Relaxed structures from a DFT study of these cases:
- Mo(CO)6 adsorbed on hydroxylated monoclinic HfO2(-111), with 2.3 terminal OH and 2.3 bridging OH per nm²
- the reaction Mo(CO)6 → MoC6O6* (in which the surface's O-H bond parts) on hydroxylated monoclinic HfO2(-111), with 2.3 terminal OH and 2.3 bridging OH per nm²
- the reaction Mo(CO)6 → Mo(CO)5* + CO on hydroxylated monoclinic HfO2(-111), with 2.3 terminal OH and 2.3 bridging OH per nm²

They can include metastable forms and reference structures, such as a clean host or a free molecule. Learned potentials proposed many of the starting structures, and made any amorphous part.

A slab (C5H12Hf36MoO83), relaxed in r2SCAN+rVV10 with the first 45 atoms held:
137
Lattice="11.8704 0 0 -4.9449 11.0328 0 0 0 32.5" pbc="T T F"
H 5.751 0.775 6.004
H 0.148 4.439 6
H 6.411 8.122 6.001
O 6.536 0.742 6.556
O 0.933 4.409 6.553
O 7.196 8.091 6.554
H 7.313 2.317 6.789
H 1.708 5.995 6.787
H -3.897 9.674 6.787
O 7.827 3.063 7.194
O 2.221 6.74 7.193
O -3.384 10.418 7.194
O 10.59 0.437 7.717
O 4.985 4.115 7.717
O -0.62 7.793 7.717
O 4.18 0.523 7.891
O -1.425 4.201 7.891
O 4.84 7.878 7.891
O 1.743 1.992 8.309
Hf 9.5 2.307 8.263
O 8.008 5.67 8.308
Hf 3.895 5.984 8.263
O 2.403 9.348 8.307
Hf -1.71 9.662 8.263
Hf 6.26 0.164 8.485
O 8.253 0.694 8.528
Hf 3.756 2.563 8.468
Hf 0.655 3.841 8.484
O 2.648 4.372 8.528
Hf -1.849 6.241 8.467
Hf 6.92 7.519 8.484
O -2.957 8.05 8.527
Hf 4.416 9.918 8.467
Hf 0.508 0.409 8.787
Hf 6.774 4.087 8.787
Hf 1.168 7.764 8.787
O 5.817 2.116 9.188
O 0.213 5.793 9.187
O 6.478 9.47 9.187
O -0.556 2.245 9.378
O 5.71 5.923 9.378
O 0.104 9.6 9.378
O 8.502 3.201 9.728
O 2.897 6.879 9.728
O -2.708 10.556 9.728
O 3.699 2.769 10.433
O -1.902 6.451 10.44
O 4.36 10.122 10.432
O 6.615 0.146 10.782
O 1.006 3.842 10.792
O 7.278 7.499 10.794
O 0.203 0.301 10.941
O 6.469 3.977 10.938
O 0.866 7.649 10.944
Hf 5.494 1.975 11.292
Hf -0.123 5.661 11.306
Hf 6.155 9.332 11.294
Hf 5.997 5.954 11.545
Hf 0.395 9.631 11.545
O 4.226 0.413 11.606
Hf -0.273 2.287 11.561
O -1.386 4.092 11.603
O 4.883 7.768 11.61
O 9.629 1.68 11.686
O 4.011 5.361 11.674
O -1.579 9.031 11.687
Hf -2.698 10.851 11.744
Hf 8.513 3.492 11.756
Hf 2.908 7.175 11.751
Hf 8.361 0.116 11.983
Hf 2.754 3.796 11.98
Hf -2.841 7.468 12.001
O 1.766 1.805 12.332
O 8.032 5.465 12.359
O 2.437 9.146 12.352
O 7.238 1.949 12.498
O 1.619 5.63 12.543
O -3.969 9.307 12.498
O 4.548 3.006 12.838
O 5.207 10.355 12.84
O -1.054 6.65 12.888
O -0.272 2.587 13.596
O 5.969 6.206 13.573
O 0.401 9.907 13.567
O 8.817 3.508 13.934
O 3.2 7.199 13.919
O -2.403 10.904 13.895
O 2.431 3.667 14.083
O -3.194 7.34 14.086
O 3.085 11.009 14.08
Hf 1.48 1.677 14.475
Hf 7.73 5.355 14.504
Hf 2.132 9.041 14.511
O 5.606 1.397 14.721
O 6.253 8.743 14.732
Hf 7.6 1.922 14.803
Hf 4.507 3.205 14.798
Hf 1.981 5.613 14.777
Hf -3.619 9.294 14.785
Hf 5.153 10.562 14.803
O 0.012 5.079 14.933
Hf -1.132 6.911 14.87
O 0.241 0.093 14.962
O 6.508 3.77 15
Hf 5.012 7.154 15.038
O 0.913 7.452 15.008
Hf -0.598 10.836 15.02
Hf -1.279 3.456 15.12
O -1.551 8.963 15.322
O 9.677 1.54 15.387
O 4.046 5.244 15.422
O -2.368 5.343 15.53
O 3.276 1.668 15.558
O 3.921 9.014 15.575
O 0.499 2.637 16.076
O 6.679 6.395 16.096
O 1.071 10.072 16.096
H 1.039 3.329 16.501
H 7.202 7.145 16.489
H 1.587 10.814 16.507
O 7.309 1.35 16.727
O -3.885 8.692 16.706
O 1.901 5.035 16.84
H 2.84 4.954 17.052
H 8.078 1.348 17.303
H -3.103 8.622 17.26
O -1.123 7.259 17.407
O 10.168 3.513 17.591
C -0.392 6.566 17.987
C -0.784 4.041 18.085
Mo 0.713 5.13 18.778
C 1.699 3.402 19.415
C 2.151 6.488 19.482
O 2.163 2.419 19.755
O 2.86 7.28 19.889
C -0.23 5.272 20.514
O -0.778 5.36 21.52
